r2SCAN gives the Mössbauer hyperfine parameters of 197Au in AuMoZrHf in #99 an Au Mössbauer ΔEQ of -2.48 mm/s, an Au-site Vzz of -23.4 ×10²¹ V/m² and an Au-site field-gradient asymmetry parameter of 0.00.

r2SCAN gives Sn2Cr3Se8 in #12 a Cr root mean square displacement (1D RMSD) at 298 K of 0.089 Å, a Sn root mean square displacement (1D RMSD) at 298 K of 0.102 Å and a Se root mean square displacement (1D RMSD) at 298 K of 0.096 Å.

r2SCAN predicts that Pu2CN4 in #164 has a mean Bader charge on plutonium atoms of 2.17 e, a mean Bader charge on carbon atoms of 1.73 e and a mean Bader charge on nitrogen atoms of -1.52 e.

r2SCAN + SOC gives FeMnLaP2 in #119 a magnetic anisotropy energy density of 0.071 MJ/m³ and a MAE of 0.019 meV per magnetic atom.